Calculated properties

O2S2Ti3Zr in P3m1, no. 156 | DFT-HSE06 | heat of formation -1.85 eV/atom
CuCo5 in P-62m | DFT-PBEsol | heat of formation 0.06 eV/atom
Cl6K2S in Fm-3m, no. 225 | DFT-PBEsol | heat of formation -1.10 eV/atom
HfNbMo3 in R3m | LAK | heat of formation -0.09 eV/atom
α-AlF3 in R-3c | PET-MAD-S 1.6+D3(BJ) (machine-learned potential) | heat of formation -3.89 eV/atom; vs experiment: formation enthalpy -360.5 kcal/mol
Cu7V in Fm-3m, no. 225 | DFT-r2SCAN | heat of formation 0.11 eV/atom
Co3Fe2 in I4/mmm, no. 139 | DFT-HSE06 (remark: doubtful: it includes the strain energy of another functional's geometry) | heat of formation -0.35 eV/atom
Mg5S3Se3Zn in R3, no. 146 | PET-OMat-S+D3(BJ) (machine-learned potential) | heat of formation -1.24 eV/atom
CaO2PbS in P4mm, no. 99 | DFT (LDA) (remark: doubtful: it includes the strain energy of another functional's geometry) | heat of formation -1.74 eV/atom
ZrMo3CN in Imm2 | DFT-PBEsol | heat of formation -0.46 eV/atom
AgSe2Y in P212121, no. 19 | r2SCAN+D3(BJ)-ATM+SOC | heat of formation -1.44 eV/atom
AgAl3As2Se2 in P-4m2, no. 115 | DFT-r2SCAN | heat of formation -0.67 eV/atom